Within DFT (LDA), He [Fm-3m] (at 4.5 GPa) is found to have a calculated minimum vertical band gap of 18.19 eV.
AgAlCuS4Tl [I-4, no. 82] was studied in DFT-r2SCAN, where its calculated minimum vertical band gap equals 0.395 eV.
BiMg2P2Pb2SbSr2 [Cm, no. 8] was studied in DFT-HSE06, where its calculated minimum vertical band gap equals 0.907 eV.
Within DFT-HSE06, rock-salt thallium(I) chloride [Fm-3m, no. 225] (+2% (110) biaxial strain, out-of-plane dimension fixed) is found to have a calculated minimum vertical band gap of 3.459 eV, a strain energy of 2.892 meV per atom and an average in-plane normal stress (+ tensile, − compressive) of 0.731 GPa. When unstrained TlCl (CsCl structure, Pm-3m) is measured, the smallest direct gap is 3.41 eV (4.2 K, X6+ to X6-).
AlSiO3 [P-31m] (+1.5% biaxial strain in the (0001) plane, other dimensions held) was studied in r2SCAN0, where its calculated minimum vertical band gap equals 8.034 eV.
Within BEEF-vdW, hafnium tin sulfide (HfSnS4) [C2/m, no. 12] is found to have a calculated minimum vertical band gap of 0.887 eV.
N8Pb3Si3 [P-6, no. 174] (+1.6% biaxial strain parallel to (0001)) was studied in PBEsol0, where its calculated minimum vertical band gap equals 1.759 eV.
Within GW (G0W0@r2SCAN), silver zinc indium sulfide (Ag2ZnIn2S5) [Cm, no. 8] is found to have a calculated minimum vertical band gap of 1.176 eV.
C6H4F8N2O6 [P-1, no. 2] (uniaxial strain ∥ [100]: -0.5%) was studied in HSE06+D3, where its calculated minimum vertical band gap equals 6.434 eV.
HfS2Se4Zr2 [P3m1, no. 156] was studied in PBEsol0, where its calculated minimum vertical band gap equals 2.359 eV and its median optical transition energy equals 5.488 eV.
Within DFT-HSE06, lithium cadmium nitride (Li4CdN2) [C2/m, no. 12] (+2.4% (0001) biaxial strain, out-of-plane dimension fixed) is found to have a calculated minimum vertical band gap of 2.430 eV, a hole conductivity effective mass (directional harmonic mean) of 1.103 m₀ and a median optical transition energy of 4.989 eV.
Within DFT-HSE06, M-fergusonite lutetium niobate (uniaxial strain ∥ [010]: +2%) is found to have a calculated minimum vertical band gap of 5.414 eV, a hole conductivity effective mass (directional harmonic mean) of 1.691 m₀, a strain energy of 2.898 meV per atom and an axial stress under uniaxial loading (tensile positive) of 3.820 GPa.